DFT results

triclinic HgAlBr4 in P-1 | r2SCAN+rVV10 | calculated least direct gap with spin-orbit coupling 2.78 eV
monoclinic C11H16Ag4I4N4 in P2/c | r2SCAN+rVV10 | calculated least direct gap with spin-orbit coupling 2.70 eV